Calculated properties

We ran HISS+SOC on orthorhombic Rh2Y2Sb (space group No. 71) and found that its computed band gap is 0.00 eV.
We ran GW (G0W0@HSE06) on orthorhombic ordered Sc0.25Al0.75N (space group No. 38) (ε_biax = +1% in the (010) plane) and found that its computed band gap is 4.53 eV.
When rhombohedral ordered Cs0.5K0.5H (space group No. 160) (cell parameters taken from CsRbH2) is calculated with r²SCAN, the computed band gap is 3.15 eV.
We ran N12-SX on trigonal PbMgSe2 (space group No. 164) and found that its computed band gap is 1.11 eV.